First-principles data

the gas-phase dissociative ionization e⁻ + ZrF4(PMe3) → ZrF3(PMe3) + F⁺ + 2 e⁻ | PBE0-D3(BJ)//ωB97X-D3(BJ) (remark: not checked against measurements) | thermochemical threshold energy at 0 K 23.93 eV
the gas-phase ion-pair formation e⁻ + (SiH3)2O → SiH2(OSiH3)⁺ + H⁻ + e⁻ | B2GP-PLYP-D3(BJ)//ωB97X-D3(BJ) (remark: not checked against measurements) | thermochemical threshold energy at 0 K 10.35 eV
gas-phase dissociative ionization e⁻ + RuEt(CO) → RuEt + CO⁺ + 2 e⁻ | ωB97M-V//ωB97X-D3(BJ) (remark: not checked against measurements; a species has a lower, rearranged form) | thermochemical threshold energy at 0 K 16.39 eV
gas-phase dissociative ionization e⁻ + AlH2(NEtMe) → AlH(NEtMe)⁺ + H + 2 e⁻ | r²SCAN-D4//ωB97X-D3(BJ) (remark: not checked against measurements) | thermochemical threshold energy at 0 K 9.78 eV
the gas-phase dissociative ionization e⁻ + AsCl2(NEtMe) → AsCl2 + NEtMe⁺ (rearranged) + 2 e⁻ | r²SCAN-D4//ωB97X-D3(BJ) (remark: not checked against measurements) | thermochemical threshold energy at 0 K 7.68 eV
the gas-phase ion-pair formation e⁻ + FeCl2(CO)2 → FeCl2(CO)⁻ + CO⁺ + e⁻ | B2GP-PLYP-D3(BJ)//ωB97X-D3(BJ) (remark: not checked against measurements; spin-contaminated) | thermochemical threshold energy at 0 K 12.57 eV
gas-phase dissociative electron attachment e⁻ + VMe4 → VMe3 + CH3⁻ | CCSD(T)//ωB97X-D3(BJ) (remark: not checked against measurements; some of this molecule's thresholds have a large triples correction) | thermochemical threshold energy at 0 K 2.36 eV
Cl⁻ + Pt(CO)⁺ ion-pair channel of gas-phase PtCl(CO) under electron impact | ωB97M-V//ωB97X-D3(BJ) (remark: not checked against measurements) | thermochemical threshold energy at 0 K 8.61 eV